First-principles data

Pt(111), with a quarter layer of O in fcc hollows (2×2), surface Pt atom (bonded to 9 Pt, and to Ru of the adsorbate; 0.8 Å below the adsorbate-free surface's top heavy atom) beside the adsorbed product of the step RuCp2 → C10H9Ru* + H* (RuCp2 dissociates at a C-H bond of a ring), coverage 0.94 per nm² / r2SCAN ΔSCF on r2SCAN+rVV10 geometries (remark: its lab check passed, but had no case like this; the program warned about the relaxation's electronic state; the product may have lower forms) / Pt 4f7/2 BE (vs. E_F, one-point calibration to experiment): 70.83 eV / Pt 4f7/2 core-level shift with respect to the substrate line: -0.23 eV / Pt 4f7/2 XPS shift due to initial-state effects, measured from the substrate's own peak: -0.30 eV / final-state relaxation term in BE(Pt 4f7/2) − BE(substrate Pt 4f7/2): 0.07 eV